Computed values

An O atom (bonded to 1 In, 1 Ga and 1 Zn; 3.04 Å from the defect) at an O vacancy (charge 0; the missing O was bonded to 1 In, 1 Ga and 2 Zn; nearest metals In at 1.6 Å, Ga at 1.9 Å, Zn at 2.1 Å, Zn at 2.1 Å and Zn at 3.5 Å) in amorphous multicomponent oxide with In, Ga and Zn cations in a mole ratio of 1:3:6 was studied in LAK on r2SCAN geometries (remark: such values missed their lab check; a learned potential made the glass), where its ¹⁷O quadrupolar coupling constant C_Q equals 3.66 MHz.

Within optB88-vdW//rev-vdW-DF2, Ru(C6H6)(tmm) adsorbed on Ru(0001) precovered with 3.1 tmm per nm² (1.59 nm² cell, tmm: trimethylenemethane) (remark: the same calculation in rev-vdW-DF2 missed its lab check on clean surfaces; it binds differently on the clean surface) is found to have a ΔE_ads relative to the clean surface (positive = weaker adsorption) of 0.92 eV.

Ru diffusion along the Σ7(321)[-111] STGB in fcc Ir was studied in DFT (PBEsol) (remark: the same calculation in r2SCAN missed its lab check), where its Em(Ru_Ir–V_Ir) along [-111] equals 1.54 eV and its Em(Ru_Ir–V_Ir) along [1-45] equals 1.57 eV.

Within DD-PBE0 on HSE06 geometries, an iridium substitutional on aluminum in 2H-AlN (charge -1, spin 3/2, about C3v symmetry, nucleus: Ir with 4 N at 2.10 to 2.14 Å, part of the defect and with the most spin) is found to have a Voronoi atomic spin population ρ of 1.942 electrons.